Simulation summary

orthorhombic Al2B24C in Pnn2 was studied in r2SCAN, where its Fermi-level density of states equals 0.16 per eV per atom.
Within r2SCAN, La2CrPt3As4 in P-4m2 is found to have a Fermi-level density of states of 0.32 per eV per atom.
Zr2Ni3 in Fdd2 was studied in r2SCAN, where its Fermi-level density of states equals 0.66 per eV per atom.
Within r2SCAN+rVV10, rhombohedral rubidium cerium thorium sulfide (Rb4Ce3ThS8) in R-3m is found to have a Fermi-level density of states of 0.64 per eV per atom.